Calculated properties

formula	case	theory	remark	result
amorphous In-Ga-Zn oxide (In:Ga:Zn = 4:2:3)	Zn atom (bonded to 4 O at 1.92 to 2.02 Å), defect-free, quenched sample 4	r²SCAN with semicore states	such values missed their lab check; a learned potential made the glass	electric quadrupole interaction constant C_Q(⁶⁷Zn) 36.8 MHz
a-InGaZnO₄ at a low density of 5.53 g/cm³	Zn atom (bonded to 4 O; 3.15 Å from the defect) at an O vacancy holding one H (charge -1; as H on metal; the missing O was bonded to 2 In and 1 Zn; nearest metals In at 2.0 Å, In at 2.1 Å, Zn at 2.7 Å, Zn at 3.5 Å and In at 3.6 Å)	HSE06 on r²SCAN geometries	such values missed their lab check; a learned potential made the glass; it may ionize in a larger cell; metals trap two of the electrons, and in HSE06 such forms are almost never as stable as charge +1	electric quadrupole interaction constant C_Q(⁶⁷Zn) -22.2 MHz
amorphous mixed oxide of indium, gallium and zinc in the atomic proportions 1:3:6	Zn atom (bonded to 4 O; 2.94 Å from the defect) at an O vacancy holding two H (charge +2; as one H on metal and a hydroxyl; the missing O was bonded to 1 Ga and 3 Zn; nearest metals Ga at 1.8 Å, Zn at 2.1 Å, Zn at 2.3 Å, Zn at 2.8 Å and Zn at 3.3 Å)	r2SCAN meta-GGA	such values missed their lab check; a learned potential made the glass; the structure isn't a minimum in HSE06	electric quadrupole interaction constant C_Q(⁶⁷Zn) -33.2 MHz; electric-field-gradient (EFG) asymmetry η 0.73
amorphous mixed oxide of indium, gallium and zinc in the atomic proportions 3:1:2	Zn atom (bonded to 4 O; 2.91 Å from the defect) at an O vacancy (charge +2; the missing O was bonded to 2 In, 1 Ga and 1 Zn; nearest metals In at 2.1 Å, In at 2.3 Å, Ga at 2.4 Å, Zn at 2.9 Å and Ga at 3.3 Å)	r2SCAN meta-GGA	such values missed their lab check; a learned potential made the glass; includes a lasting rearrangement of the glass	electric quadrupole interaction constant C_Q(⁶⁷Zn) -32.0 MHz; electric-field-gradient (EFG) asymmetry η 0.60
amorphous mixed oxide of indium, gallium and zinc in the atomic proportions 5:1:6	Zn atom (bonded to 4 O at 1.92 to 2.08 Å) (the lower in coupling of 2 such), quenched sample no. 3, free of defects	LAK on r²SCAN geometries	such values missed their lab check; a learned potential made the glass	electric quadrupole interaction constant C_Q(⁶⁷Zn) 17.6 MHz
amorphous mixed oxide of indium, gallium and zinc in the atomic proportions 5:1:3	Zn atom (bonded to 4 O; 3.85 Å from the defect) at an O vacancy (charge 0; the missing O was bonded to 3 In and 1 Ga; nearest metals In at 2.0 Å, In at 2.1 Å, In at 2.3 Å, Ga at 2.6 Å and In at 3.5 Å)	HSE06 on r²SCAN geometries	such values missed their lab check; a learned potential made the glass; it may ionize in a larger cell; the sign means little, as η is near 1	electric quadrupole interaction constant C_Q(⁶⁷Zn) 12.8 MHz
amorphous oxide of In and Zn in the atomic ratio 1:3	Zn atom (bonded to 4 O; 2.99 Å from the defect) at an O vacancy holding two H (charge +2; as one H on metal and a hydroxyl; the missing O was bonded to 1 In and 3 Zn; nearest metals Zn at 1.9 Å, Zn at 1.9 Å, In at 2.4 Å, Zn at 2.5 Å and Zn at 3.0 Å)	LAK on r²SCAN geometries	such values missed their lab check; a learned potential made the glass	electric quadrupole interaction constant C_Q(⁶⁷Zn) -21.7 MHz
amorphous In-Zn oxide (In:Zn = 1:1)	Zn atom (bonded to 4 O at 1.95 to 2.00 Å), defect-free, quenched sample 3	LAK on r²SCAN geometries	such values missed their lab check; a learned potential made the glass	electric quadrupole interaction constant C_Q(⁶⁷Zn) 10.0 MHz